Calculated properties

Crystal  Method  Nearest neighbours (K–Br) [Å]
CsCl-type potassium bromide  r²SCAN+rVV10  3.40